Simulation summary

compound & space group & case & theory & result \\
\hline
KHTeOF$_4$ & #4 & - & r2SCAN & rms displacement along one axis at 0 K (K) 0.066 Å; rms displacement along one axis at 0 K (H) 0.137 Å; rms displacement along one axis at 0 K (Te) 0.043 Å; rms displacement along one axis at 0 K (O) 0.070 Å; rms displacement along one axis at 0 K (F) 0.079 Å \\
Bi$_2$PtPd$_4$ & #12 & - & r2SCAN & field gradient Vzz (Pt) 6.47 ×10²¹ V/m²; field gradient's asymmetry (Pt) 0.92 \\
Mg3IrAg2 & Cmmm & - & r2SCAN & field gradient Vzz (Ir) 4.59 ×10²¹ V/m²; field gradient's asymmetry (Ir) 0.20; quadrupole coupling size (Ir) 90.6 MHz; highest NQR line (Ir) 45.6 MHz \\
IrV$_9$ & #12 & Mössbauer signal from 193Ir nuclei & r2SCAN & quadrupole splitting (Ir) 0.38 mm/s; field gradient Vzz (Ir) 2.47 ×10²¹ V/m²; field gradient's asymmetry (Ir) 0.05 \\